Computed values

We ran r2SCAN+D3(BJ) on TeSe3O8 [Pm] (-1% uniaxial strain along [010]) and found that its 50th-percentile optical transition energy is 7.094 eV, its strain energy is 0.718 meV atom⁻¹ and its tension-positive uniaxial stress is -1.427 GPa.

We ran HSE06 on monoclinic YbLaH2O4 [Pm] (remark: 4f levels left out) and found that its theoretical bandgap is 5.4 eV.

When tetragonal Ir2NpSi2 [P4/nmm] ([001] axis strained uniaxially by +2.25%) is calculated with r2SCAN (remark: not the ground state), the cell volume per atom is 17 Å³/atom.

When tetragonal Ga3LiCa [I-4m2] (uniaxially strained by -4.5% along [100], zero transverse strain) is calculated with LDA, the electronic density of states near the Fermi level (within about 0.2 eV) is 0.339 states/eV per atom, the strain energy is 11.99 meV atom⁻¹ and the tension-positive uniaxial stress is -4.598 GPa.

When rhombohedral TlHgN3O6 [R3] is calculated with SevenNet-l3i5 (machine-learned potential), the cell volume per atom is 16 Å³/atom.

When rhombohedral Cu3SrBa2As3 [R32] ([11-20] axis strained uniaxially by +1%) is calculated with r2SCAN, the cell volume per atom is 24 Å³/atom.

We ran HSE06+BSE on tetragonal ordered Ba0.5Sr0.5Cl2 [P4/mmm] and found that its index of refraction at 589 nm (excitons included) is 1.857.

When tetragonal NiLa2O4 [I4/mmm] (under +3.6% shear between [100] and [001]) is calculated with r2SCAN (remark: not the ground state), the magnetic moment per atom is 0.3 μB per atom.

We ran HSE06 on cubic double perovskite WMgBa2O6 and found that its theoretical direct gap Eg,dir is 4.424 eV.

When rhombohedral ordered Cd0.5Zn0.5S0.25Te0.75 [R3m] is calculated with LDA (remark: doubtful: it includes the strain energy of another functional's geometry), the formation energy per atom is -0.4 eV atom⁻¹.

When trigonal BiLaGeN2O2 [P3m1] is calculated with B3PW91, the theoretical direct gap Eg,dir is 3.122 eV.

When orthorhombic MgB4 [Pnma] ((001) biaxial strain, ε = +3.6%) is calculated with r2SCAN, the theoretical bandgap is 0.3 eV.